Calculated properties

Q: What does GGA-PBEsol give for antimony replacing carbon in 3C-carborundum (F-43m) (charge +1)?
A: The distance from Sb to Si (the 4 nearest Si) is 2.31 Å and the stretching force constant between Sb and Si (the 4 nearest Si) is 17.4 eV/Å².